Computed values

* Rh2AgCu3 in #123: HSE06 (remark: doubtful) formation energy 0.08 eV/atom
* RbCuTe in #194: PBEsol elastic Debye temperature 207.5 K
* MoSi2-type Au2Al in I4/mmm, +0.5% biaxial strain in the (001) plane: PBEsol density of states within about 0.2 eV of the Fermi level 0.244 states/eV per atom, mean Fermi velocity 11.45 10⁵ m/s, energy relative to the unstrained cell 0.376 meV/atom, mean in-plane stress, positive in tension 0.719 GPa
* VTaP2 in P-3m1: r2SCAN phonon-limited resistivity at 300 K 31.7 μΩ cm
* VBiO5 in #15, +1.5% (001) biaxial strain: PET-OMat-S+D3(BJ) (machine-learned potential) energy relative to the unstrained cell 1.606 meV/atom, mean in-plane stress, positive in tension 1.026 GPa
* Ge3SeS5 in #156: r2SCAN calculated smallest direct gap 0.909 eV
* Ta3NbRh4In2 in #38: PBEsol lowest optical phonon at the zone centre (negative if imaginary) 69.69 cm⁻¹
* Mg3ZnO2S2 in #25: HSE06 calculated band gap 2.90 eV